r²SCAN+rVV10 predicts that initially bare InP(110), after adsorbing 2.0 O per nm² (1.47 nm² cell) (remark: a rebuilt layer, which a real surface needn't reach; this method missed its lab check on level shifts) has a highest occupied energy level in the top half of the slab with respect to vacuum of -5.45 eV and a LUMO energy of the top half of the slab with respect to the vacuum level of -4.09 eV.